{"formula": "a C dangling bond (backed by three Si) near the interface of SiO2 on the polar faces of 4H-SiC", "case": "0.8 Å into the 4H-SiC from interface 2, the C face, (000-1), of 4H-SiC against SiO2, total charge 0, reaction: C-H → bare C + H in a nearby bond", "xc": "HISS + transition-state theory with a kT/h prefactor", "remark": "one path at one site in one model; the same calculation in HSE06 missed its lab check", "log10 of the zero-point-corrected forward rate per second (at 125 °C)": -34.1, "log10 of the zero-point-corrected forward rate per second (at 400 °C)": -14.7, "log10 of the zero-point-corrected reverse rate per second (at 125 °C)": 9.1, "log10 of the zero-point-corrected reverse rate per second (at 400 °C)": 10.9}
{"formula": "O-vacancy defect near the interface between SiO2 and Si(001)", "case": "1.3 Å into the amorphous SiO2 from interface 1, total charge +1, reaction: Si-H-Si → Si-Si + H on a nearby anion", "xc": "HISS + transition-state theory with a kT/h prefactor", "remark": "one path at one site in one model; not checked against measurements", "log10 of the zero-point-corrected forward rate per second (at 125 °C)": -17.9, "log10 of the zero-point-corrected forward rate per second (at 400 °C)": -5.1}